At the PBE0-D3(BJ)//ωB97X-D3(BJ) level, gaseous Ti(NH2)2⁻ (doublet, anion of: diamidotitanium) shows a ΔEel(doublet → quartet) of 0.33 eV.

At the B2GP-PLYP-D3(BJ)//ωB97X-D3(BJ) level, gaseous TaOI⁻ (doublet, anion of: iodooxotantalum) shows a ΔEel(doublet → quartet) of 0.29 eV.

At the PBE0-D3(BJ)//ωB97X-D3(BJ) level, gaseous IrCl2Br2 (name: dibromodichloroiridium) (remark: a ground state's spin is unsure) shows a ΔEel(doublet → quartet) of -0.10 eV.

According to B2GP-PLYP-D3(BJ)//ωB97X-D3(BJ), gaseous Ti(NMe2)2⁻ (doublet, anion of: bis(dimethylamido)titanium) (remark: spin-contaminated) has a ΔEel(doublet → quartet) of 0.32 eV.